PET-MAD-S 1.6 (machine-learned potential) gives ordered ThAs0.5P0.5 in P4/mmm, no. 123 a mixing energy relative to ThP and ThAs in the Pm-3m structure of 1.401 meV/atom. vdW-DF-C09 gives a neutral missing yttrium atom in M'-yttrium orthotantalate (relative to the pure elements, supercell of 24 atoms) (remark: doubtful: it includes the strain energy of another functional's geometry) a formation enthalpy of 15.09 eV. HSE06@PBE gives Li2SbNbO6 in R-3, no. 148 a theoretical energy band gap of 4.44 eV. DFT-PBEsol predicts that the (010) facet of In3AlGa2P3As3 in Cm, no. 8 (18.3 Å thick film) has an E_surf of 0.53 J m-2. PBEsol+D3(BJ) gives Ca3P2O8 in R-3m an E_f of -3.04 eV/atom. In the lab, Ca3P2O8 (beta, R3c) shows a formation enthalpy of -3.2987 eV/atom (298 K). DFT-PBE predicts that ferroelectric lithium metatantalate in R3c, no. 161 has a theoretical direct gap Eg,dir of 3.843 eV. Experimentally, it has a smallest direct gap of 4.9 eV (298 K). MACE-MPA-0 (machine-learned potential) predicts that the (100) facet of MoGaAs (molybdenum gallium arsenide) in I4mm, no. 107 (8.2 Å thick film) has an E_surf of 1.46 J m-2. DFT (LDA) predicts that As substituting for P in MoP in P3m1 (1 in 18) has a density of states within about 0.4 eV of the Fermi energy of 0.382 states/eV per atom. DFT-PBE gives the (110) facet of NbWCr2N2 (niobium tungsten chromium nitride) in P4mm, no. 99 (4.2 Å thick film) (remark: doubtful) a mean nearest-neighbour (NN) spacing of 2.048 Å, a vertical distance between the film's topmost and bottommost nuclei of 2.373 Å and a shortest interatomic distance d_min of 1.987 Å. DFT-PBEsol gives In3Al2P2As3 in R3m a vt (polycrystal) of 2.692 km/s and a Debye temperature ΘD from the average sound velocity of 306.0 K. DFT (LDA) predicts that Co substituting for Si (site 2 of 5) in CSi5 in P3m1 (1 in 20) (remark: doubtful: it includes the strain energy of another functional's geometry) has a substitution energy of 0.35 eV. DFT-PBE gives Ti3InO6 (titanium indium oxide) in R3, no. 146 a magnetic moment of 0.30 Bohr magnetons per atom.